Calculated properties

Within r2SCAN meta-GGA, a (10-10)-oriented surface of ZrPtSi (space group P6_3mc) (3.6 Å thick film) is found to have a surface energy of 2.2 J/m2.
ZrAuInSn (space group Pmmm) was studied in optB88-vdW, where its density of states within about 0.4 eV of the Fermi level equals 0.425 states/eV per atom.
A (110)-oriented surface of Fe6CoPt2Ni (space group P4mm) (3.8 Å thick film) was studied in HSE06 hybrid DFT, where its calculated band gap equals 0.0 eV.
Ga4AlP3As2 (space group R3m) was studied in HISS+SOC, where its calculated band gap equals 2.2 eV.
Within TPSS, Ge on the Mg site (GeMg) in calcium titanate-type MgAl2O4 (sublattice concentration 1/6) is found to have a calculated widest gap near the Fermi level of 3.377 eV and a calculated gap between filled and empty levels of 3.377 eV.
Neutral Au on the Pd site (AuPd) in MgPd2Au5 (space group Pbam) (periodic cell with 32 atoms) was studied in r2SCAN meta-GGA, where its density of states within about 0.4 eV of the Fermi level equals 0.253 states/eV per atom.
Within r2SCAN+D3(BJ), Sr2Zn4AlGe3 (space group P-4m2) is found to have a density of states within about 0.4 eV of the Fermi level of 0.205 states/eV per atom.
Within r2SCAN meta-GGA, N on the S site (NS) (site 1 of 6) in Hg2Zn5S6Se (space group Cm) (8.33% N doping) is found to have a lattice constant a of 12.95 Å, a lattice constant b of 3.812 Å, a lattice constant c of 11.88 Å, a mean distance from the doped site to its 4 nearest neighbours of 2.009 Å and a change in volume per atom of -3.540 %.